Computed values

According to PET-MAD-S 1.6 (machine-learned potential), Nb2RuAl3 (P63/mmc) has an elastic stiffness c44 of 108.7 GPa, a largest normal-mode wavenumber at the simulation cell's Brillouin-zone center of 532.5 cm⁻¹, a ν_H of 0.281, a longitudinal acoustic velocity (polycrystalline average) of 6.602 km s⁻¹, a transverse elastic wave velocity in the polycrystal of 3.641 km s⁻¹ and an elastic Debye temperature θ_D of 485.8 K.
According to PET-OMat-S (machine-learned potential), V4Fe5Al (P4/mmm) has an elastic stiffness c44 of 87.45 GPa, a ν_H of 0.328, a longitudinal acoustic velocity (polycrystalline average) of 6.401 km s⁻¹, a transverse elastic wave velocity in the polycrystal of 3.237 km s⁻¹ and an elastic Debye temperature θ_D of 474.2 K.
At the PET-MAD-S 1.6 (machine-learned potential) level, HfZrPd4In2 (P-6m2) shows an elastic stiffness c44 of 29.97 GPa, a ν_H of 0.355, a longitudinal acoustic velocity (polycrystalline average) of 4.338 km s⁻¹, a transverse elastic wave velocity in the polycrystal of 2.058 km s⁻¹ and an elastic Debye temperature θ_D of 261.5 K.
At the PET-MAD-S 1.6 (machine-learned potential) level, In2AlNAs2 (P3m1) shows an elastic stiffness c44 of 29.04 GPa, a ν_H of 0.303, a theoretical Vickers hardness (H_v, empirical model) of 5.211 GPa, a longitudinal acoustic velocity (polycrystalline average) of 4.800 km s⁻¹, a transverse elastic wave velocity in the polycrystal of 2.552 km s⁻¹ and an elastic Debye temperature θ_D of 303.2 K.
According to MACE-MPA-0 (machine-learned potential), Mg5ZnS5Se (R3) has an elastic stiffness c44 of 20.32 GPa, a largest normal-mode wavenumber at the simulation cell's Brillouin-zone center of 336.1 cm⁻¹, a mixing energy relative to Zn6S5Se and Mg6S5Se in the R3 structure of 8.068 meV per atom, a ν_H of 0.336, a longitudinal acoustic velocity (polycrystalline average) of 5.654 km s⁻¹ and a transverse elastic wave velocity in the polycrystal of 2.810 km s⁻¹.
According to PET-MAD-S 1.6 (machine-learned potential), Rb2CdF4 (I4/mmm) has an elastic stiffness c44 of 12.81 GPa, a ν_H of 0.319, a longitudinal acoustic velocity (polycrystalline average) of 3.903 km s⁻¹, a transverse elastic wave velocity in the polycrystal of 2.011 km s⁻¹ and an elastic Debye temperature θ_D of 250.3 K.
According to MACE-MPA-0 (machine-learned potential), Y4Zn3Al (R-3m) has an elastic stiffness c44 of 29.71 GPa and a ν_H of 0.259.
At the SevenNet-l3i5 (machine-learned potential) level, Pb4SnSe2Te3 (C2/m) shows an elastic stiffness c44 of 34.33 GPa, a ν_H of 0.278, a longitudinal acoustic velocity (polycrystalline average) of 3.040 km s⁻¹, a transverse elastic wave velocity in the polycrystal of 1.685 km s⁻¹ and an elastic Debye temperature θ_D of 174.8 K.
At the PET-MAD-S 1.6 (machine-learned potential) level, Sc7InN8 (P4/mmm) shows an elastic stiffness c44 of 159.1 GPa and a ν_H of 0.189.
At the PET-MAD-S 1.6 (machine-learned potential) level, SrPdRuGe2 (I-4m2) shows an elastic stiffness c44 of 56.37 GPa, a ν_H of 0.238, a longitudinal acoustic velocity (polycrystalline average) of 4.299 km s⁻¹, a transverse elastic wave velocity in the polycrystal of 2.521 km s⁻¹ and an elastic Debye temperature θ_D of 309.5 K.
According to Stillinger-Weber (force field), HgZn2S3 (R3m) has an elastic stiffness c44 of 21.92 GPa, a ν_H of 0.358, a longitudinal acoustic velocity (polycrystalline average) of 4.704 km s⁻¹, a transverse elastic wave velocity in the polycrystal of 2.214 km s⁻¹ and an elastic Debye temperature θ_D of 266.9 K.
At the MACE-MPA-0 (machine-learned potential) level, YRuIrSi2 (I-4m2) shows an elastic stiffness c44 of 63.45 GPa and a ν_H of 0.285.
At the MACE-MPA-0 (machine-learned potential) level, IrPtNi2Al4 (I4mm) shows an elastic stiffness c44 of 95.65 GPa, a ν_H of 0.379, a longitudinal acoustic velocity (polycrystalline average) of 5.170 km s⁻¹, a transverse elastic wave velocity in the polycrystal of 2.281 km s⁻¹ and an elastic Debye temperature θ_D of 323.7 K.
At the PBEsol level, IrGe2 (Fm-3m) shows an elastic stiffness c44 of 28.14 GPa, a ν_H of 0.423, a longitudinal acoustic velocity (polycrystalline average) of 4.194 km s⁻¹, a transverse elastic wave velocity in the polycrystal of 1.535 km s⁻¹ and an elastic Debye temperature θ_D of 201.1 K.
At the PET-OMAD-S (machine-learned potential) level, HfTi3C3N (R3m) shows an elastic stiffness c44 of 193.2 GPa and a ν_H of 0.208.
At the PBEsol level, Hg2SSe (I-42d) shows an elastic stiffness c44 of 23.20 GPa, a ν_H of 0.376, a longitudinal acoustic velocity (polycrystalline average) of 3.110 km s⁻¹, a transverse elastic wave velocity in the polycrystal of 1.386 km s⁻¹ and an elastic Debye temperature θ_D of 154.8 K.
According to PET-OMat-S (machine-learned potential), Bi2AsTe (R-3m) has an elastic stiffness c44 of 27.40 GPa, a ν_H of 0.394, a longitudinal acoustic velocity (polycrystalline average) of 2.891 km s⁻¹, a transverse elastic wave velocity in the polycrystal of 1.210 km s⁻¹ and an elastic Debye temperature θ_D of 130.6 K.
According to PET-OMat-S (machine-learned potential), Cs2NiCl5 (I4mm) has an elastic stiffness c44 of 5.86 GPa, a ν_H of 0.288, a longitudinal acoustic velocity (polycrystalline average) of 2.301 km s⁻¹, a transverse elastic wave velocity in the polycrystal of 1.256 km s⁻¹ and an elastic Debye temperature θ_D of 127.8 K.
At the MACE-MPA-0 (machine-learned potential) level, Cs4SSe (R-3m) shows an elastic stiffness c44 of 8.91 GPa, a ν_H of 0.291, a longitudinal acoustic velocity (polycrystalline average) of 2.858 km s⁻¹, a transverse elastic wave velocity in the polycrystal of 1.551 km s⁻¹ and an elastic Debye temperature θ_D of 141.3 K.
At the SevenNet-0 (machine-learned potential) level, CrPt2Ni (P4/mmm) shows an elastic stiffness c44 of 89.44 GPa and a ν_H of 0.329.
According to PET-OMAD-S (machine-learned potential), Nb4Ru (R-3m) has an elastic stiffness c44 of 78.45 GPa, a largest normal-mode wavenumber at the simulation cell's Brillouin-zone center of 224.6 cm⁻¹, a ν_H of 0.344, a longitudinal acoustic velocity (polycrystalline average) of 5.390 km s⁻¹, a transverse elastic wave velocity in the polycrystal of 2.629 km s⁻¹ and an elastic Debye temperature θ_D of 344.7 K. In experiments on Nb0.8Ru0.2 (alloy, Im-3m), the Debye temperature is 330 K.
According to MACE-MPA-0 (machine-learned potential), Zr2FeIn (P4/mmm) has an elastic stiffness c44 of 19.25 GPa and a ν_H of 0.384.
At the MACE-MPA-0 (machine-learned potential) level, NaMg2AlSe4 (I-42m) shows an elastic stiffness c44 of 20.78 GPa, a largest normal-mode wavenumber at the simulation cell's Brillouin-zone center of 330.7 cm⁻¹, a ν_H of 0.353, a longitudinal acoustic velocity (polycrystalline average) of 4.179 km s⁻¹, a transverse elastic wave velocity in the polycrystal of 1.993 km s⁻¹ and an elastic Debye temperature θ_D of 222.2 K.
According to PET-OMat-S (machine-learned potential), AgCu3 (R-3m) has an elastic stiffness c44 of 28.40 GPa, a ν_H of 0.372, a longitudinal acoustic velocity (polycrystalline average) of 4.271 km s⁻¹, a transverse elastic wave velocity in the polycrystal of 1.929 km s⁻¹ and an elastic Debye temperature θ_D of 272.1 K.
According to PET-MAD-S 1.6 (machine-learned potential), AgCuIn2Te4 (I-42m) has an elastic stiffness c44 of 23.01 GPa, a largest normal-mode wavenumber at the simulation cell's Brillouin-zone center of 174.1 cm⁻¹, a ν_H of 0.340, a longitudinal acoustic velocity (polycrystalline average) of 3.315 km s⁻¹, a transverse elastic wave velocity in the polycrystal of 1.631 km s⁻¹ and an elastic Debye temperature θ_D of 171.6 K.
At the PET-OMat-S (machine-learned potential) level, BaCuGe3 (I4mm) shows an elastic stiffness c44 of 38.87 GPa, a ν_H of 0.291, a longitudinal acoustic velocity (polycrystalline average) of 3.886 km s⁻¹, a transverse elastic wave velocity in the polycrystal of 2.110 km s⁻¹ and an elastic Debye temperature θ_D of 250.7 K.
At the PET-OMAD-S (machine-learned potential) level, CaMg5La2 (I4/mmm) shows an elastic stiffness c44 of 31.04 GPa, a ν_H of 0.292, a longitudinal acoustic velocity (polycrystalline average) of 3.996 km s⁻¹, a transverse elastic wave velocity in the polycrystal of 2.167 km s⁻¹ and an elastic Debye temperature θ_D of 238.3 K.
According to SevenNet-0 (machine-learned potential), Ba3IrO7 (P4/mbm) has an elastic stiffness c44 of 38.31 GPa and a ν_H of 0.351.
At the EAM (force field) level, Co3Ag3Cu (R3m) shows an elastic stiffness c44 of 39.67 GPa, a ν_H of 0.356, a longitudinal acoustic velocity (polycrystalline average) of 4.636 km s⁻¹, a transverse elastic wave velocity in the polycrystal of 2.189 km s⁻¹ and an elastic Debye temperature θ_D of 303.9 K.
According to SevenNet-l3i5 (machine-learned potential), NbPd8 (I4/mmm) has an elastic stiffness c44 of 72.09 GPa, a ν_H of 0.369, a longitudinal acoustic velocity (polycrystalline average) of 4.814 km s⁻¹, a transverse elastic wave velocity in the polycrystal of 2.191 km s⁻¹ and an elastic Debye temperature θ_D of 294.0 K.
According to PET-OMAD-S (machine-learned potential), Cu2HgSiS4 (I-42m) has an elastic stiffness c44 of 36.55 GPa, a largest normal-mode wavenumber at the simulation cell's Brillouin-zone center of 502.5 cm⁻¹, a ν_H of 0.347, a longitudinal acoustic velocity (polycrystalline average) of 4.689 km s⁻¹, a transverse elastic wave velocity in the polycrystal of 2.271 km s⁻¹ and an elastic Debye temperature θ_D of 286.1 K.
At the PET-OMAD-S (machine-learned potential) level, Pb3P2Se6 (P-3) shows an elastic stiffness c44 of 17.56 GPa, a largest normal-mode wavenumber at the simulation cell's Brillouin-zone center of 355.9 cm⁻¹, a ν_H of 0.376, a longitudinal acoustic velocity (polycrystalline average) of 2.719 km s⁻¹, a transverse elastic wave velocity in the polycrystal of 1.214 km s⁻¹ and an elastic Debye temperature θ_D of 134.8 K.